Computed values

Calculations on the (010) surface of SnHfS3 in Pnma (5.5 Å film) with DFT (PBEsol) yield an ionization potential of 5.80 eV.
Calculations on the (100) surface of Ga3NAs2 in Imm2 (7.6 Å film) with PBEsol+D3(BJ) yield an ionization potential of 5.25 eV.
Calculations on a sheet of GeO with BLYP yield an ionization potential of 5.49 eV.
With DFT (PBE), we obtain for the (010) surface plane of MgCd2S3 in Imm2 (film thickness 12.2 Å) an ionization potential of 6.33 eV.